{"compound": "tetragonal ZrPd2Si3", "space_group": "I4/mmm", "system": "cell parameters taken from ZrNi2Si3", "method": "r²SCAN", "nearest-neighbor distance averaged over all atoms [Å]": 2.328, "mean first-shell distance at the Pd site [Å]": 2.272}